Calculated properties

According to PET-OMat-S+D3(BJ) (machine-learned potential), RhAlBr6 (C2) (remark: without LO-TO splitting) has an ω$_{max}$(Γ) of 305 cm-1. According to PET-MAD-S 1.6 (machine-learned potential), Pt$_4$Ti$_3$ (I4/mmm) (+1.6% [100] uniaxial strain, lateral dimensions fixed) (remark: without LO-TO splitting) has an ω$_{max}$(Γ) of 243 cm-1.